Simulation summary

We ran optB86b-vdW on TlGe₃TeI₅ (space group #156) and found that its density is 5.64 g/cm3 and its energy relative to competing phases is 65 meV atom⁻¹.

We ran r²SCAN+rVV10 on Cs2NaLaBr6 (space group I4/m) and found that its density is 4.04 g/cm3, its energy relative to competing phases is 17 meV atom⁻¹ and its cohesive energy is 3.69 eV atom⁻¹. In the lab, Cs2NaLaBr6 (elpasolite) shows a density of 3.93 g/cm³ (single crystal, Ce-doped).

We ran r²SCAN+rVV10 on Hg₂As₃Cl (space group #15) and found that its density is 7.41 g/cm3, its energy relative to competing phases is -26 meV atom⁻¹ and its cohesive energy is 2.28 eV atom⁻¹.

When cubic SrTiO3 (space group Pm-3m) is calculated with DFT (r2SCAN), the density is 5.11 g/cm3, the energy relative to competing phases is -46 meV atom⁻¹ and the cohesive energy is 6.45 eV atom⁻¹. In experiments on it, the density is 5.13 g/cm³ (isometric, single crystal).

When 1:2 ordered perovskite barium calcium niobate is calculated with DFT (r2SCAN), the density is 5.87 g/cm3 and the cohesive energy is 6.36 eV atom⁻¹.

When Sr₂RuH₆ (space group #225) is calculated with DFT (r2SCAN), the density is 4.29 g/cm3, the energy relative to competing phases is -260 meV atom⁻¹ and the cohesive energy is 3.36 eV atom⁻¹. Experimentally, it has a density of 4.25 g/cm³ (fluorite-type metal lattice).

We ran DFT (r2SCAN) on K2NbO3(OH) (space group P21) and found that its density is 3.70 g/cm3, its energy relative to competing phases is -11 meV atom⁻¹ and its cohesive energy is 5.01 eV atom⁻¹.

We ran r²SCAN+rVV10 on BaCd₂Sb₂ (space group #164) and found that its density is 6.26 g/cm3, its energy relative to competing phases is -58 meV atom⁻¹ and its cohesive energy is 2.78 eV atom⁻¹.